{"compound": "hydroxylated α-cristobalite SiO2(101) (single silanols, 4.9 OH/nm²)", "system": "reaction Ga-O-H* + Ti(OMe)4 → Ga-O-Ti(OMe)3* + MeOH (next cycle's ligand exchange; following O-H* + GaMe3 → O-GaMe2* + CH4 and then O-GaMe2* + H2O → O-GaMe(OH)* + CH4 and then O-GaMe(OH)* + H2O → O-Ga(OH)2* + CH4; the grafted Ga is bonded to one O and one OH of the surface), 1.63 nm² supercell", "method": "RPBE//r2SCAN+rVV10", "remark": "not checked against measurements; the reference surface relaxed to a lower form; the starting fragment isn't quite the equation's", "reaction energy from separated reactants to separated products [eV]": 0.32, "E_rxn at the preferred site among those considered (non-interacting reactants to non-interacting products) [eV]": 0.25, "reaction energy from isolated reactants to adsorbed products (before desorption) [eV]": 0.18, "desorption energy of the gas-phase product [eV]": 0.14}
{"compound": "otherwise H-covered 3C-SiC(001)-2×1", "system": "reaction BH2* → BH* + H* (decomposition of an adsorbed fragment; the group's H moves to a surface Si atom that is bonded to its site) at the two atoms of one dimer (Si-BH2 and bare Si), 1.52 nm² cell", "method": "r2SCAN+rVV10", "remark": "not checked against measurements; other bonds change too; the surface rearranged as it relaxed", "ΔE_rxn [eV]": -0.15}
{"compound": "BPSG (Si28B6P4O75 model, Si:B:P = 14:3:2)", "system": "reaction P=O + HCl → P(Cl)-OH of one molecule with one P=O bond, attack on P with 4 O ligands, at one double bond of length 1.45 Å selected for a low TS, its O attached to 1 P", "method": "r2SCAN on r2SCAN+rVV10 geometries", "remark": "the same calculation in r2SCAN+rVV10 missed its lab check on reaction energies; the glass is a bond-switching model", "reaction energy ΔE referenced to the isolated molecule and the bare glass, negative if favorable [eV]": 0.58}
{"compound": "CH3CH2I(ads) → CH2CH2I(ads) + H(ads) on Mo(110) at a F precoverage of 10.7 nm⁻²", "system": "surface cell area 1.12 nm²", "method": "RPBE//rev-vdW-DF2", "remark": "not checked against measurements; the layer rearranges into a higher form than its reference, and a lower one may exist; an adsorbed state may be short-lived; the layer has a lower arrangement that the search missed", "reaction energy for separately adsorbed reactants and products [eV]": 0.25}
{"compound": "the reaction Ir(CH3C(O)CHC(CH2)O)(CO)2* → Ir(CO)2* + CH3C(O)CHC(CH2)O* on Ir(100)", "method": "optB88-vdW//rev-vdW-DF2", "remark": "this method puts whole depositions too far uphill", "reaction energy for separately adsorbed reactants and products [eV]": -0.28}
{"compound": "bond cleavage in adsorbed SiCl3I yielding SiCl2I* + Cl* on the Mo/Si termination of tetragonal MoSi2(110)", "method": "r2SCAN+rVV10//rev-vdW-DF2", "remark": "not checked against measurements", "reaction energy for separately adsorbed reactants and products [eV]": -0.64}
{"compound": "clean GaP(110) surface", "system": "etch step *PH2 + *PH → *P + PH3(g) (PH3 forming from PH2 and a neighbouring PH; once the site has reacted with 3 HBr), 1.25 nm² surface cell", "method": "RPBE//r2SCAN+rVV10", "remark": "not checked against measurements; other bonds change too; the initial surface may have a lower form", "reaction energy (to the separated products, at the best site found) [eV]": -0.04}
{"compound": "formation of Al(CH3CH(CH2)CH3)2* and F* from Al(CH3CH(CH2)CH3)2F* on the Ni2Al3(10-11) slab terminated by Al atoms", "method": "r2SCAN+rVV10//rev-vdW-DF2", "remark": "this method puts whole depositions too far uphill", "reaction energy for separately adsorbed reactants and products [eV]": 0.09}
{"compound": "the reaction H2* → 2 H* on Co/Si-terminated CoSi(100) precovered with 8.5 Cl per nm²", "system": "1.17 nm² cell", "method": "optB88-vdW//rev-vdW-DF2", "remark": "not checked against measurements; the surface itself rearranges", "reaction energy for separately adsorbed reactants and products [eV]": 0.13}
{"compound": "the reaction cyclo[C(CH)CCCHCH]* → CHCCHCHCC* on Al-terminated D023-ZrAl3(110)", "method": "RPBE//rev-vdW-DF2", "remark": "not checked against measurements", "reaction energy for separately adsorbed reactants and products [eV]": 0.76}
{"compound": "hydrogenated amorphous silicon carbide (SiC:H) with 42% H (modelled as Si40C44H60)", "system": "reaction Si-C + HCl → Si-Cl + H-C of one molecule with one Si-C bond, at one 1.95 Å bond picked as typical, with the attacked Si bonded to 1 H and 3 C, and the leaving C to 4 Si at angles of 108°, 109° and 110° to the bond", "method": "PBE0-D3(BJ) on r2SCAN+rVV10 geometries", "remark": "the same calculation in r2SCAN+rVV10 missed its lab check on reaction energies; the glass is a bond-switching model", "reaction energy ΔE referenced to the isolated molecule and the bare glass, negative if favorable [eV]": -0.30}
{"compound": "amorphous InGaZnO4 network", "system": "reaction In-O + HCl → In-Cl + H-O of one molecule with one In-O bond, mean from a sample of 3 typical bonds", "method": "rev-vdW-DF2 on r2SCAN+rVV10 geometries", "remark": "the same calculation in r2SCAN+rVV10 missed its lab check on reaction energies; a learned potential made the glass; the search is unsure in glasses with a metal; at some sites the attacked bond doesn't fully break", "reaction energy ΔE referenced to the isolated molecule and the bare glass, negative if favorable [eV]": 1.15}
{"compound": "splitting of chemisorbed Al(CH3)2F into adsorbed Al(CH3)2 and a fluorine adatom on Al-terminated NiAl(100)", "method": "r2SCAN+rVV10//rev-vdW-DF2", "remark": "this method puts whole depositions too far uphill", "reaction energy for separately adsorbed reactants and products [eV]": -0.27}
{"compound": "dissociation of adsorbed PF2 into adsorbed PF and F on the Co/Si-terminated CoSi2(110) surface", "method": "optB88-vdW//rev-vdW-DF2", "remark": "not checked against measurements", "reaction energy for separately adsorbed reactants and products [eV]": -0.57}
{"compound": "CH3C(O)CHC(CH2)O* → CH3CCHC(CH2)O* + O*, Al/Cu-terminated η2-CuAl(001), axes b < c < a", "method": "r2SCAN+rVV10//rev-vdW-DF2", "remark": "not checked against measurements", "reaction energy for separately adsorbed reactants and products [eV]": 0.05}
{"compound": "reaction Co(CH2CHCH2)(CO)3* + H* → Co(CO)3* + CH3CHCH2* on the Co(0001) surface", "method": "optB88-vdW//rev-vdW-DF2", "remark": "this method puts whole depositions too far uphill; a ligand is bound by another atom than usual", "reaction energy for separately adsorbed reactants and products [eV]": -0.24}
{"compound": "a-SiO2 with OH:Si = 1:6 (Si36O75H6 cell)", "system": "reaction Si-O + H2S → Si-SH + H-O of one molecule with one Si-O bond, one scissile bond of 1.63 Å selected for a low-lying transition state, with 4 O around the target Si and 2 Si around the leaving O, whose other bond is at 136° to it", "method": "r2SCAN+rVV10", "remark": "this method missed its lab check on reaction energies; the glass is a bond-switching model", "reaction energy ΔE referenced to the isolated molecule and the bare glass, negative if favorable [eV]": 0.40}
{"compound": "RhH(CO)4* dissociation to Rh(CO)4* + H* on CO/Rh(111) with 6.0 CO species/nm²", "system": "surface cell area 1.01 nm²", "method": "optB88-vdW//rev-vdW-DF2", "remark": "this method puts whole depositions too far uphill; a ligand is bound by another atom than usual; an adsorbed state may be short-lived; it may split as it lands; the layer rearranges into a higher form than its reference, and a lower one may exist", "reaction energy for separately adsorbed reactants and products [eV]": -0.74}
{"compound": "otherwise clean Ge(001)-(2×1) surface", "system": "reaction BCl* → B* + Cl* (decomposition of an adsorbed fragment; the group's Cl moves to a surface Ge atom that is bonded to its site) bridging neighbouring atoms of two dimers in one row (Ge and Ge), 2.56 nm² surface cell", "method": "rev-vdW-DF2//r2SCAN+rVV10", "remark": "not checked against measurements; the reference surface relaxed to a lower form; the surface rearranged as it relaxed", "ΔE_rxn [eV]": 0.61}
{"compound": "fluorinated α-phase Al2O3(0001) with 15.3 F per square nanometre", "system": "ligand transfer F* + TiCl4 → Cl* + TiFCl3, which hands Cl to a top Al atom (originally bonded to 3 O and 3 F; already with 1 Cl in place of as many F), 1.37 nm² surface cell", "method": "ωB97M-V//r2SCAN+rVV10", "remark": "not checked against measurements; a surface atom is also pulled from its site; the product has a lower form", "reaction energy from the separated reactants to the separated products [eV]": 2.22, "product desorption energy [eV]": 0.68}
{"compound": "splitting of chemisorbed SiBrN(CH3)2 into adsorbed SiN(CH3)2 and a bromine adatom on Si-terminated Mo5Si3(110)", "method": "RPBE//rev-vdW-DF2", "remark": "not checked against measurements", "reaction energy for separately adsorbed reactants and products [eV]": -0.72}
{"compound": "uncovered β-Si3N4(0001)", "system": "reaction SiCl3* → SiCl2* + Cl* (further dissociation; following Si2Cl6 → SiCl3* + SiCl3*; the grafted Si is bonded to one N of the surface; SiCl3 = trichlorosilyl), 1.50 nm² surface cell", "method": "ωB97M-V//r2SCAN+rVV10", "remark": "not checked against measurements; other bonds change too; the starting surface has a lower form", "ΔE_rxn [eV]": -2.86}
{"compound": "reaction Ni(tmeda)(CH3)Cl* → Ni(tmeda)Cl* + CH3* on Ni(111)", "system": "tmeda: tetramethylethylenediamine", "method": "optB88-vdW//rev-vdW-DF2", "remark": "this method puts whole depositions too far uphill", "reaction energy for separately adsorbed reactants and products [eV]": -0.94}
{"compound": "dissociation of adsorbed CH3CH(CH3)O into adsorbed CH3CHCH3 and O on the Si/Ti-terminated Ti5Si3(0001) surface", "method": "RPBE//rev-vdW-DF2", "remark": "not checked against measurements; the program warned about an electronic state; an adsorbed atom has sunk below the surface", "reaction energy for separately adsorbed reactants and products [eV]": -1.71}
{"compound": "clean ZnO(10-10) (wurtzite)", "system": "reaction SiCl3* → SiCl2* + Cl* (further dissociation; following Si2Cl6 → SiCl3* + SiCl3*; the grafted Si is bonded to one O of the surface; SiCl3 = trichlorosilyl), 1.34 nm² surface cell", "method": "rev-vdW-DF2//r2SCAN+rVV10", "remark": "not checked against measurements", "ΔE_rxn [eV]": -0.71}
{"compound": "RuAl(110) with 4.0 Cl per nm² on its terrace", "system": "etch step *RuCl3 + *Cl → RuCl4(g) (the Ru is an adatom, and takes Cl from the terrace), 1.00 nm² surface cell", "method": "r2SCAN+rVV10", "remark": "not checked against measurements; r2SCAN+rVV10's magnetism here may be an artefact", "ΔE_rxn (to adsorbed products) [eV]": -0.50}
{"compound": "elementary step Ti(CH3)Cl2* → TiCl2* + CH3* over Si/Ti-terminated C54-TiSi2(131) with lattice axes ordered a < b < c", "method": "r2SCAN+rVV10//rev-vdW-DF2", "remark": "this method puts whole depositions too far uphill", "reaction energy for separately adsorbed reactants and products [eV]": -0.14}
{"compound": "amorphous CaMgSi2O6 network", "system": "reaction Ca-O + H2 → Ca-H + H-O of one molecule with one Ca-O bond, for one 2.31 Å bond chosen for a low-energy transition state, attacked Ca bonded to 6 O, leaving O bonded to 1 Si and 2 Ca at 108° and 132° to that bond", "method": "rev-vdW-DF2 on r2SCAN+rVV10 geometries", "remark": "the same calculation in r2SCAN+rVV10 missed its lab check on reaction energies; a learned potential made the glass; other bonds change too; the search is unsure in glasses with a metal; the attacked bond doesn't fully break", "reaction energy ΔE referenced to the isolated molecule and the bare glass, negative if favorable [eV]": 0.93}
{"compound": "clean zb ZnS(110) slab", "system": "etch step F2(g) → F (on 1 S) + F (on 1 Zn) (F2 breaking its F-F bond), 1.22 nm² surface cell", "method": "r2SCAN+rVV10", "remark": "not checked against measurements", "reaction energy with the separated reactants as the zero of energy [eV]": -3.37}
{"compound": "reaction SiO* → O* + Si* on Si-terminated Mo3Si(110) precovered with 17.7 Si per nm²", "system": "surface cell area 1.35 nm²", "method": "optB88-vdW//rev-vdW-DF2", "remark": "not checked against measurements; the surface itself rearranges; the search may have missed a lower arrangement of the layer", "reaction energy for separately adsorbed reactants and products [eV]": -0.19}
{"compound": "CH3CH2I* dissociation to C2H5* + I* on CH2CHCH2/Ru(0001) with 2.9 CH2CHCH2 species/nm²", "system": "surface cell area 1.02 nm²", "method": "optB88-vdW//rev-vdW-DF2", "remark": "not checked against measurements", "reaction energy for separately adsorbed reactants and products [eV]": -1.50}
{"compound": "amorphous Hf2Si2O5N2 network", "system": "reaction Si-O + HCl → Si-Cl + H-O of one molecule with one Si-O bond, attack on Si bonded to 3 O and 1 N, cleaving one 1.61 Å bond to O that bridges 2 Si at 176°, site chosen for low TS energy", "method": "r2SCAN+rVV10", "remark": "this method missed its lab check on reaction energies; a learned potential made the glass; the search is unsure in glasses with a metal; the attacked bond doesn't fully break", "reaction energy ΔE referenced to the isolated molecule and the bare glass, negative if favorable [eV]": 0.27}